| formula | theory | remark | result | expt. |
|---|---|---|---|---|
| SrTiN₂(001) (P4/nmm)/Ge(110) (Fd3̄m) interface, fit 2 | r2SCAN+rVV10 with HSE06 band edges | - | valence offset (film less substrate) -0.391 eV; conduction offset (film less substrate) 0.855 eV | - |
| PtAl(100) (P2₁3)/AgInS₂(110) (I4̄2d) stack | r2SCAN+rVV10 | this method failed a lab check: work of separation | work of separation 1.30 J/m² | - |
| GaAs(110)–GdSi interface | DFT-r2SCAN | - | interface energy -0.650 J/m² | - |
| Cu alloyed with Mn (T = 650 K) | DFT-r2SCAN | - | free energy of segregation to grain boundaries -0.235 eV; segregation energy at the deepest site -0.346 eV; volume added per dissolved atom 3.48 Å³ | - |
| InGaO₃ II | derived from HSE06 and from an estimate of the branch point (r2SCAN) | - | shifted height of the branch point above the conduction-band bottom 0.142 eV | - |
| MgS(100) (Fm3̄m)/CuAlTe₂(110) (I4̄2d) stack | r2SCAN+rVV10 | - | work of separation 0.271 J/m²; shortest distance across 2.35 Å; interface dipole -1.58 eV | - |
| amorphous Al0.7Dy0.3O1.5 on GaN | r2SCAN with hybrid band edges | a learned potential made the glass; 4f levels left out | hole barrier 1.41 eV | - |
| vertical MoSe₂/HfNBr heterostructure of monolayers | r2SCAN+rVV10 with HSE06 band edges | this method failed a lab check: barrier for holes | hole barrier from the lower sheet into the upper -1.38 eV | - |
| Pna21 ZnSiN2(010) on R-3m Bi2Te2Se(0001) | r2SCAN+rVV10 | - | work of separation 0.430 J/m²; shortest distance across 2.82 Å; interface dipole 0.621 eV | - |
| Cu(111) (Fm3̄m)/B₂O₃(011̄1) (P3₁21) | r2SCAN+rVV10 with HSE06 band edges | this method failed a lab check: a barrier's change between two metals on one substrate | electron barrier 2.81 eV; hole barrier 5.71 eV | - |
| PbSe(110) (Fm3̄m)/Sr₂GeSe₄(010) (Ama2) interface, fit 2 | r2SCAN+rVV10 with HSE06 band edges | - | valence offset (film less substrate) 0.587 eV; conduction offset (film less substrate) -1.73 eV | - |
| Mg₀.₆₈₇₅Hg₀.₃₁₂₅Te–Mg₀.₅₆₂₅Cd₀.₄₃₇₅Te heterointerface, strained to CdTe (001) | HSE06 + spin-orbit coupling | - | electron barrier from the first layer into the second 0.439 eV; hole barrier from the first layer into the second 0.132 eV; calculated first layer's gap 1.57 eV; calculated second layer's gap 2.14 eV | - |
| monolayer phosphorene on TaS2 | r2SCAN+rVV10 with HSE06 band edges | this method failed a lab check: a barrier's change between two contacts, against spectra | electron barrier 1.36 eV; hole barrier 0.160 eV | - |
| InAlP₂(001)–Mo interface | DFT-r2SCAN | - | interface energy 0.741 J/m² | - |
| GaN(110) (F4̄3m)/Si₃N₄(101̄0) (P31c) interface | r2SCAN+rVV10 with HSE06 band edges | - | valence offset (film less substrate) 0.426 eV; conduction offset (film less substrate) -2.71 eV | the interface of GaN with Si3N4: valence band offset = 0.4 eV (Si3N4's edge is the higher, (0001) face, type II alignment, GaN (0001) surface, photoemission), conduction band offset = 2.5 eV (Si3N4's edge is the higher, MBE film, in situ XPS) |
| NbN(100) (Fm3̄m)/Ba₂ZrS₄(001) (I4/mmm) | r2SCAN+rVV10 with HSE06 band edges | this method failed a lab check: a barrier's change between two metals on one substrate | electron barrier -0.444 eV; hole barrier 1.81 eV | - |